crystal & method & shortest bond from adsorbate N to surface Al [Å] & shortest bond from adsorbate N to surface Cu [Å] & C-C bond length within the adsorbate [Å] & C-N bond length within the adsorbate [Å] \\
\hline
CH3CH(CH3)N adsorbed on Al/Cu-terminated η2-CuAl (001) (b < c < a axis convention) & rev-vdW-DF2 & 1.89 & 2.22 & 1.53 & 1.49 \\